DFT-PBEsol gives a (1 0 0)-oriented UAsS surface (space group No. 129) (7.6 Å thin film) a net spin moment of 0.65 Bohr magnetons per atom. DFT-PBEsol gives AuZr2C (space group No. 63) a N(E) within ~0.2 eV of EF of 0.624 states/eV per atom. DFT-r2SCAN predicts that a Lu atom occupying a Ca lattice site (Lu(Ca)) in HfCaSiO5 (space group No. 15) (Lu doping level: 25%) has an a-axis length of 6.745 Å, a unit-cell parameter b of 8.854 Å, a length of lattice vector c of 7.377 Å, a mean dopant-site bond length (CN = 5) of 2.320 Å and a relative change in mean atomic volume of -0.349 %. TM predicts that NbCoSi (space group P4/nmm) has a volume per atom of 13.3 Å³/atom. DFT-HSE06 predicts that a Te atom occupying a P lattice site (Te(P)) (site 2 of 5) in AlGa5P5Sb (space group No. 25) (substitution level 1/20) has a theoretical largest energy gap near the Fermi level of 1.233 eV and a theoretical energy of the lowest unoccupied state relative to the highest occupied state of 0.000 eV. DFT-PBEsol gives Ga6ZnCa2 (space group No. 12) (remark: without LO-TO splitting) a maximum zone-center phonon frequency (no LO-TO splitting) of 219 cm⁻¹. DFT-HSE06 gives a neutral Al vacancy (site 3 of 4) in FeAl5 (space group P21/m) (36-atom cell) a N(E) within ~0.4 eV of EF of 0.250 states/eV per atom. r2SCAN+D3(BJ)-ATM predicts that a Pt atom occupying a Pd lattice site (Pt(Pd)) (next to 4 Ag, 2 Nb and 6 Pd) in Ag2Pd5Nb (space group No. 139) (substitution level 1/20) has a N(E) within ~0.4 eV of EF of 0.440 states/eV per atom. DFT-r2SCAN gives the (100) surface of Pb4CdS5 (space group I4/m) (9.2 Å film) a valence band maximum below the vacuum level of 4.65 eV. DFT (LDA) predicts that a (1 1 0)-oriented CaSbO4 surface (space group No. 2) (11.4 Å thin film) has a valence band maximum below the vacuum level of 6.34 eV. r2SCAN+SOC gives Mo3Ti4 (space group No. 8) (remark: doubtful: it includes the strain energy of another functional's geometry) a heat of formation of -0.08 eV per atom. DFT-r2SCAN predicts that a neutral Y-on-Te antisite (Y(Te)) in YAsTe (space group No. 129) (48 atoms per supercell, pure elements as reference) (remark: doubtful: the cells may differ in a second way, such as a distortion that only some of them made, so their differences needn't come from the stated change) has an E_form of 0.76 eV.